First-principles data

[r²SCAN+rVV10 with HSE06 band edges] hexagonal CaAgAs (10-10)/zircon GdVO4 (100) heterostructure (remark: 4f levels left out): conduction band step from the substrate to the film = -0.15 eV
[r²SCAN + spin-orbit coupling] Ca2(BO3)Cl (space group P21/c), electrons: maximum S²σ/τ at 300 K = 3.4 ×10¹⁰ W/(m K² s)
[r²SCAN+rVV10 with HSE06 band edges] monolayer phosphorene stacked on monolayer PbBi2Te4: conduction band step from the bottom layer to the top layer = 1.250 eV
[r²SCAN+rVV10] Tl3Cd2NpSe6 (space group C2/m, no. 12): mean Tl Bader volume = 29.0 Å^3, mean Cd Bader volume = 18.2 Å^3, mean Np Bader volume = 19.7 Å^3, mean Se Bader volume = 30.1 Å^3
[r²SCAN+rVV10 with HSE06 band edges] cubic CoSi2 (110) deposited on rhombohedral GeTe (11-20) (remark: this method failed a lab check: a barrier's change between two metals on one substrate): hole injection barrier = -0.07 eV
[DFT-r2SCAN] La2AlSi (space group Amm2, no. 38): mean La Bader volume = 26.8 Å^3, mean Al Bader volume = 23.6 Å^3, mean Si Bader volume = 33.5 Å^3
[r²SCAN with HSE06 band edges] CsMgH3 (space group R-3m, no. 166), point defect K_Cs, site 3a at 0 0 0 (remark: further charges may be stable): (2+/0) defect level above the top of the valence band = 0.78 eV, (2+/0) defect level below the bottom of the conduction band = 2.89 eV
[DFT-r2SCAN] MnRuP (space group Pm, no. 6): computed band gap = 0.0 eV
[DFT-r2SCAN] Rb3CoO2 (space group Pnma): average Bader charge of Rb = 0.78 e, average Bader charge of Co = 0.32 e, average Bader charge of O = -1.33 e
[r²SCAN + spin-orbit coupling] SnVF4 (space group C2/c, no. 15): V orbital magnetic moment (spin quantization axis along [1 0 0.51]) = -0.031 μ_B
[DFT-r2SCAN] K3VO(CO3)(O2)2 (space group Cm), at 300 K: percentage share of four-phonon interactions in the scattering of heat-conducting phonons = 15, percent of lattice heat conduction due to interband phonon tunneling = 23
[DFT-r2SCAN] ZrNi5 (space group Cmmm, no. 65): T_C = 101 K, T_MFA = 138 K, Curie-Weiss temperature θ_CW = 138 K, width of the magnon spectrum = 239 meV